Computed values

monoclinic ordered SnS0.25Se1.75 [Pm] (on the lattice of W4SSe7) was studied in PBE+D3(BJ), where its nearest-neighbor distance averaged over all atoms equals 2.585 Å and its Sn-site bond length averaged over the 6 nearest neighbours equals 2.848 Å. pyrophanite (manganese titanate) [R-3] (on the lattice of ZnTiO3) was studied in DFT (r2SCAN), where its nearest-neighbor distance averaged over all atoms equals 1.912 Å and its Mn-site bond length averaged over the 6 nearest neighbours equals 2.132 Å. Within DFT-LDA, a nanosheet of tantalum ditelluride (+3% biaxial strain in its plane) is found to have a nearest-neighbor distance averaged over all atoms of 2.780 Å, a geometric thickness (center to center of the outermost atoms) of 3.550 Å, a minimum first-shell coordination distance d_min of Ta of 2.780 Å and a longest Ta bond length in the first coordination shell of 2.780 Å. Within DFT-LDA, rhombohedral TiSi3O8 [R3m] (+1.12% shear strain between [0001] and [1-100]) is found to have a nearest-neighbor distance averaged over all atoms of 1.622 Å, a minimum first-shell coordination distance d_min of Si of 1.598 Å and a longest Si bond length in the first coordination shell of 1.626 Å.